Li3FeF6 [R3] by HSE06 → max. atomic moment 4.10 Bohr magnetons, saturation magnetisation μ_0M_s 0.00 T, energy of the lowest non-ferromagnetic order relative to the ferromagnetic state 0.0 meV per magnetic atom
H<sub>2</sub>NiTi<sub>2</sub> [I4/mmm, no. 139] by r²SCAN → max. atomic moment 0.41 Bohr magnetons, saturation magnetisation μ_0M_s 0.29 T, abs(P(E<sub>F</sub>)) 24 %, energy of the lowest non-ferromagnetic order relative to the ferromagnetic state 9 meV per magnetic atom
Mg2MnGa3 [Cmcm] by r²SCAN → max. atomic moment 3.17 Bohr magnetons, saturation magnetisation μ_0M_s 0.00 T, abs(P(E<sub>F</sub>)) 0.0 %, energy of the lowest non-ferromagnetic order relative to the ferromagnetic state -54 meV per magnetic atom
barium monoferrite (BaFe<sub>2</sub>S<sub>4</sub>) by r2SCAN+rVV10 → max. atomic moment 3.12 Bohr magnetons, saturation magnetisation μ_0M_s 0.00 T
KMn<sub>2</sub>PSe [Cmcm, no. 63] by r2SCAN+rVV10 → max. atomic moment 3.84 Bohr magnetons, saturation magnetisation μ_0M_s 0.00 T, energy of the lowest non-ferromagnetic order relative to the ferromagnetic state -534.5 meV per magnetic atom
CoF<sub>4</sub>Ni [Cmmm, no. 65] by r2SCAN+U → max. atomic moment 2.64 Bohr magnetons, saturation magnetisation μ_0M_s 0.17 T, energy of the lowest non-ferromagnetic order relative to the ferromagnetic state -16 meV per magnetic atom
Br<sub>2</sub>F<sub>2</sub>Ta [Cmmm, no. 65] by r2SCAN+rVV10 → max. atomic moment 0.16 Bohr magnetons, saturation magnetisation μ_0M_s 0.00 T, energy of the lowest non-ferromagnetic order relative to the ferromagnetic state -30 meV per magnetic atom
LaLi<sub>2</sub>Mg [Cmcm, no. 63] by r²SCAN → max. atomic moment 0.42 Bohr magnetons, saturation magnetisation μ_0M_s 0.00 T, abs(P(E<sub>F</sub>)) 0.0 %, energy of the lowest non-ferromagnetic order relative to the ferromagnetic state -18 meV per magnetic atom
WOBr3 [P42nm] by r²SCAN → max. atomic moment 0.32 Bohr magnetons, saturation magnetisation μ_0M_s 0.00 T, energy of the lowest non-ferromagnetic order relative to the ferromagnetic state -5 meV per magnetic atom
BBeTh [P-6m2, no. 187] by r²SCAN → max. atomic moment 0.17 Bohr magnetons, saturation magnetisation μ_0M_s 0.15 T, abs(P(E<sub>F</sub>)) 32 %
perovskite CaCoH<sub>3</sub> by r²SCAN → max. atomic moment 1.41 Bohr magnetons, saturation magnetisation μ_0M_s 0.00 T, energy of the lowest non-ferromagnetic order relative to the ferromagnetic state -329 meV per magnetic atom
L12 FePt3 [Pm-3m] by r²SCAN → max. atomic moment 3.61 Bohr magnetons, saturation magnetisation μ_0M_s 0.00 T, abs(P(E<sub>F</sub>)) 0.0 %, energy of the lowest non-ferromagnetic order relative to the ferromagnetic state -36 meV per magnetic atom [measured: ordered moment 3.3 μB (Cu3Au type, for Fe, 0 K, saturation moment); FePt3 (disordered, Fm-3m): saturation moment per atom 1 μB (disordered by plastic deformation, 24.9 at.% Fe)]
In2TaCl6 [I4/mmm] by r2SCAN+rVV10 → max. atomic moment 0.52 Bohr magnetons, saturation magnetisation μ_0M_s 0.00 T
GaCrO3 [R3c] by r2SCAN+U → max. atomic moment 2.47 Bohr magnetons, saturation magnetisation μ_0M_s 0.72 T, energy of the lowest non-ferromagnetic order relative to the ferromagnetic state 6 meV per magnetic atom
Ir<sub>4</sub>YYb [F-43m, no. 216] by r²SCAN → max. atomic moment 0.38 Bohr magnetons, saturation magnetisation μ_0M_s 0.00 T, abs(P(E<sub>F</sub>)) 0.0 %, energy of the lowest non-ferromagnetic order relative to the ferromagnetic state -12 meV per magnetic atom
MnMoRh<sub>2</sub> [P4/mmm, no. 123] by r²SCAN → max. atomic moment 3.90 Bohr magnetons, saturation magnetisation μ_0M_s 0.00 T, abs(P(E<sub>F</sub>)) 0.0 %, energy of the lowest non-ferromagnetic order relative to the ferromagnetic state -158 meV per magnetic atom